Simulation summary

Within r2SCAN meta-GGA, tetragonal (P42/nmc) ZrO$_2$ doped with 6.25 at.% Ge (cation basis) (clamped to the polar phase's (111) plane at +2% biaxial strain, in its own lowest orientation, one quasi-random Zr30Ge2O64 cell) (remark: the same calculation in r2SCAN+rVV10 missed its lab check; the polar phase is strongly distorted; the tetragonal cell is distorted, and is tetragonal only on average) is found to have an energy relative to the polar Pca21 film of -17.5 meV per formula unit. the aqueous equilibrium [CrO2(O2)(H2O)] + H2O2 ⇌ [CrO(O2)2(H2O)] + H2O (ligand, in any protonation state: peroxide) was studied in ωB97M-V/C-PCM//B3LYP-D4 with no outer waters (remark: not checked against measurements, and ωB97M-V/SMD's mean absolute error on binding constants is 8.1 log units), where its log10 of the equilibrium constant at 25 °C equals 6.0. The reaction Hf-O + HCl → Hf-Cl + H-O of one molecule with one Hf-O bond in glassy HfSiO$_4$ (at one 2.11 Å bond picked as typical, with the attacked Hf bonded to 6 O, and the leaving O to 1 Si and 2 Hf at angles of 92° and 135° to the bond) was studied in PBE0-D3(BJ) on r2SCAN+rVV10 geometries (remark: not checked against measurements; a learned potential made the glass; the search is unsure in glasses with a metal), where its energy of the molecule beside the bond before it reacts (relative to the free gas and the empty glass) equals 0.98 eV. Within scalar-relativistic Hartree-Fock, an isolated neutral Cl–Ba atom pair (lowest electronic state found, head-on collision, by centre-of-mass energy) (remark: not checked against measurements) is found to have a distance of closest approach (at 1 eV) of 2.028 Å, a distance of closest approach (at 3 eV) of 1.944 Å, a distance of closest approach (at 10 eV) of 1.752 Å, a distance of closest approach (at 30 eV) of 1.491 Å, a distance of closest approach (at 100 eV) of 1.167 Å and a distance of closest approach (at 300 eV) of 0.866 Å. Within HSE06 on r2SCAN geometries, a Zn atom (neighbours O at 1.96, 1.97, 2.06 and 2.31 Å; H at 1.73 Å; nearest metal Zn at 2.67 Å; 1.73 Å from the defect) at interstitial H (charge 0; as H on metal; nearest metals Zn at 1.7 Å, Zn at 1.7 Å, Zn at 2.6 Å, Zn at 2.8 Å and Zn at 2.9 Å) in amorphous In-Zn oxide (In:Zn = 1:5) (remark: a learned potential made the glass; the isotropic part lacks core polarization; this form is never the stable one in HSE06) is found to have an isotropic ⁶⁷Zn hyperfine coupling of -33.2 MHz, a principal ⁶⁷Zn hyperfine value (smallest in size) of -17.2 MHz, a principal ⁶⁷Zn hyperfine value (middle in size) of -37.9 MHz and a principal ⁶⁷Zn hyperfine value (largest in size) of -44.4 MHz. Within LC-ωPBE-D3(BJ)/SMD//B3LYP-D4, the aqueous cleavage of the Si-H bond of Si(SiH3)3-H (a cluster model of silicon) by water (3 further explicit waters, in pure water, associative path) (remark: this method missed its lab check) is found to have a Gibbs energy of the reactant complex relative to the separated reactants (25 °C) of 21.1 kJ/mol, a Gibbs energy of the intermediate relative to the separated reactants (adduct, 25 °C) of 127.4 kJ/mol, a Gibbs energy of the second transition state relative to the separated reactants (Si-H breaks and 2 H transfers, 25 °C) of 146.7 kJ/mol and a Gibbs energy of the product complex relative to the separated reactants (25 °C) of -17.2 kJ/mol. the dissociative attachment of a free electron to CClI$_2$ (gas phase, products CI$_2$⁻ and Cl) was studied in CCSD(T)//ωB97X-D3(BJ) (remark: not checked against measurements), where its thermochemical threshold energy at 0 K equals 0.79 eV. Within DFT (PBEsol), the As interstitial in GaN (in the lowest form on its migration path) (remark: a rival form or path lies close; not checked against measurements) is found to have a lowest principal value of the elastic dipole (positive if it expands the crystal) (charge +3, Fermi level at the valence band top) of 24.7 eV, a middle principal value of the elastic dipole (positive if it expands the crystal) (charge +3, Fermi level at the valence band top) of 27.6 eV and a highest principal value of the elastic dipole (positive if it expands the crystal) (charge +3, Fermi level at the valence band top) of 28.6 eV. One H2 molecule in glassy InGaZnO$_4$ (at one cell's lowest site, centred 2.5 Å from the nearest atom of the undisturbed glass, closest contact H to O 2.20 Å) was studied in rev-vdW-DF2 on r2SCAN+rVV10 geometries (remark: not checked against measurements; a learned potential made the glass; for the intact gas, which may also react with the glass), where its solution energy (from the free gas, negative if bound) equals -0.02 eV. MoO2Cl2 adsorbed on a full inhibitor layer of benzotriazole (bound by benzotriazole + OH* → C6H4N3* + H2O; 3.6 per nm²) on OH-terminated amorphous Al$_2$O$_3$ (7.2 OH nm⁻²) (1.11 nm² cell) was studied in rev-vdW-DF2//r2SCAN+rVV10 (remark: not checked against measurements; one patch of a glass that a learned potential made; the slab has a lower form), where its molecular adsorption energy (negative if bound) equals -0.41 eV. the gas-phase dissociation SbH2(vinyl) → SbH2 + C2H3 was studied in B2GP-PLYP-D3(BJ)//ωB97X-D3(BJ) (remark: not checked against measurements), where its bond dissociation energy at 0 K equals 2.73 eV. Within r2SCAN ΔSCF on r2SCAN+rVV10 geometries, a C atom (bonded to 2 H, C and S) of intact adsorbed EtSH on bare (100)-oriented silicon surface with asymmetric dimers in a primitive (2×2) pattern (coverage 0.85 per nm²) (remark: not checked against measurements; at best metastable, as a reacted form is lower) is found to have an initial-state part of the C 1s shift (relative to C bonded to 2 H, C and S in gaseous EtSH) of 1.46 eV. Within r2SCAN meta-GGA, C at the asymmetric grain boundary (Σ75, 52.2°, (3 $\bar{4}$ 0)/(2 $\bar{1}$1 10)) in face-centered cubic Rh (lowest arrangement found, 1.85 solute atoms per nm²) (remark: not checked against measurements) is found to have a segregation energy from its most stable site in bulk Rh (negative if bound) (mean per solute atom) of -0.78 eV. Within r2SCAN-D4/SMD//B3LYP-D4, the aqueous cleavage of the Si-O bond of SiF3-OB(OH)3⁻ (a cluster model of borosilicate glass) by F⁻ (3 further explicit waters, etchant at 1 mol/L, associative path) (remark: this method missed its lab check; continuum solvation is poor at so high a charge) is found to have a Gibbs energy of the third intermediate relative to the separated reactants (adduct, 25 °C) of -6.4 kJ/mol, a Gibbs energy of the fourth transition state relative to the separated reactants (Si-O breaks, 25 °C) of 20.0 kJ/mol and a Gibbs energy of the product complex relative to the separated reactants (25 °C) of -6.7 kJ/mol. Within HSE06 on r2SCAN+rVV10 geometries, Sc-doped wurtzite GaN with Sc on 25% of cation sites ((0001) film at +1% biaxial strain, one quasi-random Ga36Sc12N48 cell, uniform polarization reversal through the layered hexagonal structure) (remark: not checked against measurements) is found to have a switching barrier of 340.4 meV per formula unit. The reaction Hf(NMe2)4 → C8H23HfN4* + H* (by C-H scission; Hf(NMe2)4 = tetrakis(dimethylamido)hafnium) at a full inhibitor layer of diethyl sulfide (bound by Et2S → C2H5S* + C2H5*; 2.5 per nm²), less one molecule per cell, on clean Ru(0001) (1.57 nm² cell, gas at 10 Pa) was studied in transition-state theory on rev-vdW-DF2//r2SCAN+rVV10 (remark: not checked against measurements; the inhibitors move aside, over an unknown barrier; with estimated vibrations), where its Arrhenius activation energy of the reaction from the adsorbed state (250 °C) equals 0.57 eV, its log10 of the rate constant of the reaction from the adsorbed state in s⁻¹ (250 °C) equals 3.1 and its log10 of the reaction probability per collision (250 °C) equals -7.3.